According to PBEsol, CoNi4 (space group I4/mmm) (remark: doubtful) has an E_MCA (positive: easy axis, negative: easy plane) of -0.005 meV atom⁻¹ and a Ku of -0.082 MJ/m³. When Co0.2Ni0.8 (alloy, Fm-3m) is measured, the magnetic anisotropy constant is -0.0004 MJ/m³ (293 K, K1; composition in %).